Calculated properties

CdI2-type SiS$_{2}$ (space group #164), at p = 8 GPa by rev-vdW-DF2 → conduction-band effective mass 0.31 m_0